## the reaction Ru(CH2CHCHCH2)(PhEt)* → Ru(cyclo[C(CHCH3)CHCHCHCHCH])(CH2CHCHCH2)* + H* on Ru(0001) precovered with 10.1 H per nm², 1.59 nm² cell, PhEt: ethylbenzene
harmonic transition-state theory on optB88-vdW//rev-vdW-DF2 results
remark: the same calculation in rev-vdW-DF2 missed its lab check on clean surfaces' barriers; an adsorbate's ring lies on the surface, and has nearly left its metal; the search may have missed a lower arrangement of the layer; may be too fast, as any rise to the separated fragments isn't counted
log10 kf(200 °C) in s⁻¹: 7.9
log10 kf(300 °C) in s⁻¹: 8.7
log10 kf(400 °C) in s⁻¹: 9.3

## CH3 adsorbed on Al/Ni-terminated NiAl(110) precovered with 3.0 Me-amd per nm², 1.64 nm² cell, Me-amd: N,N'-dimethylacetamidinate
optB88-vdW//rev-vdW-DF2 results
remark: the same calculation in rev-vdW-DF2 missed its lab check on clean surfaces; the clean surface's cell may differ in width
adsorption energy difference from the bare surface (positive if weaker): 0.08 eV

## HfO2 (Pca21), F on O's site next to F on O's site, charge -1, spin 1/2, on the O site with 3 Hf at a mean 2.10 Å and the O site with 4 Hf at a mean 2.18 Å, about C1 symmetry, nucleus: F with 3 Hf at 2.19 to 2.35 Å, 1 F at 2.24 Å and 3 O at 2.40 to 2.47 Å, part of the defect, 5.13 Å from the atom with the most spin
PBEsol on HSE06 geometries results
remark: this charge is never the stable one; the electron may be partly the host's own; in a test radical the isotropic part was over 25% off the all-electron value
Fermi contact hyperfine constant for ¹⁹F: -0.63 MHz
axial component b of the fluorine-19 hyperfine interaction (A∥ = a_iso + 2b): -0.58 MHz

## fourth transition state in the aqueous cleavage of the Si-O bond of SiF3-OSi(OSiH3)3 (a cluster model of SiO2) by water (helped by H3PO4), 3 further explicit waters, etchant at 1 mol/L, associative path; at this point: Si-O breaks
ωB97M-V/SMD//B3LYP-D4 results
Wiberg bond order (WBO) of the silicon–oxygen bond to the leaving group: 0.24
partial charge on the central Si from IAO population analysis: 2.06 e
intrinsic atomic orbital (IAO) charge of the departing oxygen: -0.87 e